First-principles data

Formula & Case & Method & Remark & Indium-115 quadrupole coupling constant eQV_zz/h [MHz] & Spin density integrated over the atom's Voronoi cell [electrons] \\
\hline
cubic In2O3 & point defect S_O, charge +3, spin 1/2, about C1 symmetry, nucleus: In with 5 O at 2.07 to 2.20 Å and 1 S at 2.61 Å, 2.61 Å from the atom with the most spin & DD-PBE0 on HSE06 geometries & this charge is never the stable one & 159 & -0.003 \\